Q: What does the study of a defect (r2SCAN, against HSE06's band edges) give for an aluminum interstitial defect in alpha-PbO2-type magnesium fluoride?
A: The E_f(defect) at EF = (EV + EC)/2 for the most favorable chemical potentials is -0.96 eV and the formation energy of the interstitial with the Fermi level at midgap, referenced to the pure element is -0.96 eV.

Q: What does r2SCAN+rVV10 give for Na2ReO3 (space group P63/mcm)?
A: The volume is 13.2 Å³/atom.